Task: estimate the DFT-r2SCAN result for La4Pd3Pt (Pmm2).
Answer: states at Fermi level with spin-orbit coupling 0.71 per eV per atom

Task: estimate the DFT-r2SCAN result for WNi8 (#139).
Answer: states at Fermi level with spin-orbit coupling 1.00 per eV per atom and cohesive energy with spin-orbit coupling 4.92 eV/atom

Task: estimate the DFT-r2SCAN result for CrPd6Au2 (#136).
Answer: states at Fermi level with spin-orbit coupling 1.08 per eV per atom

Task: estimate the DFT-r2SCAN result for SrSc2Pt9 (#166).
Answer: states at Fermi level with spin-orbit coupling 0.72 per eV per atom

Task: estimate the r2SCAN+rVV10 result for Th2PuSe3 (#164).
Answer: states at Fermi level with spin-orbit coupling 0.83 per eV per atom

Q: What does DFT-r2SCAN give for LaMgAuGe2 (#119)?
A: The states at Fermi level with spin-orbit coupling is 0.49 per eV per atom.

Q: What does DFT-r2SCAN give for CaMgAuAl (#36)?
A: The states at Fermi level with spin-orbit coupling is 0.40 per eV per atom.

Task: estimate the DFT-r2SCAN result for YFe4Sb2 (#136).
Answer: states at Fermi level with spin-orbit coupling 0.55 per eV per atom

Task: estimate the DFT-r2SCAN result for HfNb6Mo2 (#12).
Answer: states at Fermi level with spin-orbit coupling 1.07 per eV per atom

Task: estimate the DFT-r2SCAN result for MnIr2Zn (#225).
Answer: states at Fermi level with spin-orbit coupling 0.55 per eV per atom and cohesive energy with spin-orbit coupling 4.69 eV/atom

Q: What does DFT-r2SCAN give for La7Sn3C2 (#65)?
A: The states at Fermi level with spin-orbit coupling is 0.55 per eV per atom.

Task: estimate the DFT-r2SCAN result for Ba2CaPd4Sn3 (P-4m2).
Answer: states at Fermi level with spin-orbit coupling 0.62 per eV per atom

Q: What does DFT-r2SCAN give for NaAuSn (Pnma)?
A: The states at Fermi level with spin-orbit coupling is 0.24 per eV per atom.

Task: estimate the DFT-r2SCAN result for Hf5ZnIn3 (P63/mcm).
Answer: states at Fermi level with spin-orbit coupling 0.61 per eV per atom

Q: What does DFT-r2SCAN give for Au5Ge2 (C2/c)?
A: The states at Fermi level with spin-orbit coupling is 0.37 per eV per atom.

Task: estimate the r2SCAN+rVV10 result for Y6RuTe5 (#12).
Answer: states at Fermi level with spin-orbit coupling 0.39 per eV per atom